We ran r2SCAN on monoclinic Y4Pd3Pt intermetallic [Pm] and found that its Pt-site Vzz is -18.3 ×10²¹ V/m² and its asymmetry parameter of the electric field gradient at Pt is 0.70.
We ran r²SCAN with spin–orbit coupling on trigonal thallium chromium vanadium chloride (TlCrVCl6) [P-31c] and found that its Cr orbital moment for magnetization along the c axis is -0.017 μ_B and its Cr orbital moment for magnetization along [1 −1 0] is -0.018 μ_B.
We ran r2SCAN on a neutral germanium vacancy defect in clinopyroxene MgGeO3 (Ge-rich) and found that its formation energy without structural relaxation is 12.01 eV and its change in net magnetic moment is 2 μ_B.
We ran r²SCAN+U on TlCr2OsO8 [Cmmm] and found that its Os-site Vzz is 23.6 ×10²¹ V/m², its asymmetry parameter of the electric field gradient at Os is 0.26, its size of the Os NMR quadrupolar coupling CQ is 491 MHz and its maximum osmium nuclear quadrupole resonance (NQR) frequency is 248 MHz.
We ran r²SCAN+rVV10 on tetragonal nickel tungsten selenide (Ni2WSe4) [I-42m] and found that its root-mean-square displacement of nickel along the c axis at 298 K is 0.161 angstrom, its r.m.s. amplitude of thermal vibration of Ni transverse to the c-axis at T = 298 K is 0.113 angstrom, its root-mean-square displacement of tungsten along the c axis at 298 K is 0.117 angstrom, its r.m.s. amplitude of thermal vibration of W transverse to the c-axis at T = 298 K is 0.085 angstrom, its root-mean-square displacement of selenium along the c axis at 298 K is 0.134 angstrom and its r.m.s. amplitude of thermal vibration of Se transverse to the c-axis at T = 298 K is 0.119 angstrom.
We ran r2SCAN on a neutral Ti vacancy in ScTi2Al5 [I4/mmm] (Ti-rich) (remark: ends as Al on Ti's site, 4.3 Å from a vacancy of Al) and found that its defect formation energy is 2.15 eV.
When monoclinic rubidium technetium sulfide (Rb2TcS3) [C2/m] is calculated with r²SCAN+rVV10 shifted to the HSE06 gap, the refractive index n at 8° from [010] (λ = 589 nm) is 2.08, the principal refractive index at 589 nm (11° from a) is 2.34 and the refractive index at 589 nm for light polarized nearly perpendicular to the ab plane is 2.79.
When tetragonal CrPt2Cu intermetallic [I4/mmm] is calculated with r2SCAN, the Cr-site Vzz is 1.17 ×10²¹ V/m², the Pt-site Vzz is 11.6 ×10²¹ V/m² and the asymmetry parameter of the electric field gradient at Pt is 0.10.
We ran r²SCAN+U on NiV(PO4)2 [P21/m] and found that its 1D u_rms(Ni) at 0 K is 0.041 angstrom, its 1D u_rms(V) at 0 K is 0.037 angstrom, its 1D u_rms(P) at 0 K is 0.039 angstrom and its 1D u_rms(O) at 0 K is 0.055 angstrom.
When orthorhombic lanthanum platinum tin silicide (La2Pt6SnSi) [Pmmn] is calculated with r2SCAN, the asymmetry parameter of the electric field gradient at La is 0.11.
We ran r2SCAN on tetragonal ytterbium nickel indium germanide (Yb7Ni4InGe12) [P4/m] and found that its real part of the dielectric function at 633 nm is 3.8.
We ran r²SCAN with spin–orbit coupling on hexagonal Sc3Co2IrSn3 intermetallic [P-62m] and found that its Sc orbital moment for magnetization along the c axis is 0.001 μ_B, its Co orbital moment for magnetization along the c axis is 0.078 μ_B, its Ir orbital moment for magnetization along the c axis is -0.001 μ_B and its Sc orbital moment for magnetization along [120] is -0.005 μ_B.
We ran r²SCAN with HSE06 band edges on a ruthenium dopant on a titanium site in rutile TiO2 [P4_2/mnm] (in the growth that favours it most) and found that its energy of defect formation with the Fermi level at the gap centre is 0.35 eV.
When orthorhombic FeNi3 intermetallic [Cmmm] is calculated with r²SCAN with spin–orbit coupling, the Fe orbital moment for magnetization along the c axis is 0.051 μ_B and the Fe orbital magnetic moment (spin quantization axis along b) is 0.054 μ_B.
When orthorhombic hafnium iridium germanide (HfIrGe) [Pnma] is calculated with r2SCAN, the asymmetry parameter of the electric field gradient at Hf is 0.35, the Ir-site Vzz is -8.80 ×10²¹ V/m² and the asymmetry parameter of the electric field gradient at Ir is 0.67.
When an aluminum vacancy defect in luzonite-type AlGa3As4 is calculated with HSE06, the (+3/+1) charge transition level above the VBM is 0.37 eV and the (+3/+1) charge transition level below the CBM is 1.29 eV.
We ran r2SCAN on Y2RuAuAl4 [Amm2] and found that its Ru-site Vzz is -1.17 ×10²¹ V/m², its asymmetry parameter of the electric field gradient at Ru is 0.41, its size of the Ru NMR quadrupolar coupling CQ is 13.0 MHz, its maximum ruthenium nuclear quadrupole resonance (NQR) frequency is 3.77 MHz, its Au-site Vzz is 19.9 ×10²¹ V/m² and its asymmetry parameter of the electric field gradient at Au is 0.05.
When CrCo5Al6 [Cmmm] is calculated with r²SCAN with spin–orbit coupling, the Cr orbital moment for magnetization along the c axis is 0.001 μ_B and the orbital moment per Cr atom (M ∥ a) is 0.004 μ_B.
When tetragonal barium gold selenide (BaAu2Se2) [I4_1/amd] is calculated with r²SCAN+rVV10, the size of the Au NMR quadrupolar coupling CQ is 590 MHz and the maximum gold nuclear quadrupole resonance (NQR) frequency is 298 MHz.
We ran r2SCAN on orthorhombic VCrCoIr intermetallic [Pmmm] and found that its Ir-site Vzz is -9.14 ×10²¹ V/m², its asymmetry parameter of the electric field gradient at Ir is 0.38, its size of the Ir NMR quadrupolar coupling CQ is 180 MHz and its maximum iridium nuclear quadrupole resonance (NQR) frequency is 92.3 MHz.
We ran r2SCAN on rhombohedral Sn3WP6O24 [R3] (at 300 K) and found that its κL is 1.3 W m⁻¹ K⁻¹, its lattice contribution to thermal conductivity in the isotopically pure limit is 1.3 W m⁻¹ K⁻¹, its lattice contribution to the thermal conductivity with 100 nm grains is 1.2 W m⁻¹ K⁻¹, its lattice thermal diffusivity αL is 0.68 mm²/s and its heat-capacity-weighted anharmonic linewidth (% of frequency) is 2.6.
When monoclinic C6H4Cl2N2NiO [P2/c] is calculated with r²SCAN+rVV10, the AFM–PM transition temperature TN is 12 K, the T_ord (mean field) is 52 K, the ΘCW is 30 K and the largest spin-wave velocity is 2.6 km/s.
When Sn(100) bonded to TiO2(110) (rutile type) is calculated with r²SCAN+rVV10 (remark: this method failed a lab check: a work of adhesion's change between two substrates), the work of separation is 0.56 J/m2, the adhesion energy Wad (capped at twice the metal's surface energy) is 0.56 J/m2 and the θc is 93 deg.
We ran r2SCAN on a neutral W vacancy in Pr3WO6(BO3) [P63] (W-rich) and found that its formation energy without structural relaxation is 18.83 eV.